short-circuited W(110)/Pca2_1-Hf0.5Zr0.5O2(001)/W(110) heterostructure, 8 cation planes thick, ordered alloy, bcc W strained to fit the film, abrupt single-domain model, polarization counted from cubic fluorite, with 1/2 O removed and 1/2 F added for each outermost cation at its top interface, at the bottom electrode by PBEsol on r2SCAN+rVV10 geometries (remark: the same calculation in r2SCAN+rVV10 missed its lab check; includes any change in the interface's bonding) -> change in the electron barrier on polarization switching (pointing away from the electrode minus toward it) -0.42 eV
short-circuited Mo(110)/Pca2_1-Hf0.5Zr0.5O2(001)/Mo(110) heterostructure, 8 cation planes thick, ordered alloy, bcc Mo strained to fit the film, abrupt single-domain model, polarization counted from cubic fluorite, with Sc in place of all the outermost cations and 1/2 O removed for each outermost cation at its top interface, at the bottom electrode by TASK on r2SCAN+rVV10 geometries (remark: the same calculation in r2SCAN+rVV10 missed its lab check; includes any change in the interface's bonding) -> change in the electron barrier on polarization switching (pointing away from the electrode minus toward it) -0.03 eV